DFT results

* Zn7SeSTe5 [Cm, monoclinic]: DFT-LDA volume 25 Å³ per atom
* TlInNP [R3m, rhombohedral], at 6 GPa: PBE+D3(BJ) (remark: doubtful) mean Fermi velocity 4.038 10⁵ m/s
* HfZrS4 [Pmmn, orthorhombic]: DFT (PBEsol) (remark: doubtful: it includes the strain energy of another functional's geometry) formation energy -1.4 eV per atom
* Co2GaAl [P4/mmm, tetragonal], +1% biaxial strain in the (110) plane: PET-MAD-S 1.6 (machine-learned potential) lowest optical phonon at the zone centre (negative if imaginary) 184.5 cm⁻¹